Simulation summary

formula; space group; method; result
orthorhombic LiCa2InGe2; No. 62; r²SCAN; "elastic constant (C44) 44.1 GPa; elastic constant (C55) 43.7 GPa; elastic constant (C66) 46.6 GPa"
orthorhombic Ca2LaGa3; No. 65; r²SCAN; "nearest neighbours (Ca–Ga) 3.12 Å; nearest neighbours (La–Ga) 3.20 Å"